PET-OMat-S (machine-learned potential) run on Mn3Ga4 in R-3m, neutral Ga-on-Mn antisite (11-fold site), 28-atom cell, Ga-rich finished: defect formation enthalpy ΔH_f = 0.38 eV
r²SCAN run on LaSb2 in P21/c, (010) surface, 14.5 Å film finished: work function = 3.69 eV
r²SCAN run on V3Mo3Sn2 in R32, neutral molybdenum vacancy defect, 32 atoms/cell finished: density of states within about 0.4 eV of the Fermi energy = 0.694 states/eV per atom
MACE-MPA-0 (machine-learned potential) run on YScTi2V2Ir4 in C222 (remark: doubtful: it relaxed to a cell whose proportions differ from the given one's by over 8%) finished: G_VRH = 37.57 GPa, polycrystalline Young's modulus (Hill) = 103.5 GPa, highest Gamma-point phonon wavenumber of the calculated cell = 291.9 cm-1, ΔE_mix vs. I-4m2 YTiVIr2 and I-4m2 ScTiVIr2 = 0.271 meV atom⁻¹, ν_VRH = 0.378, polycrystalline longitudinal sound velocity = 4.378 km/s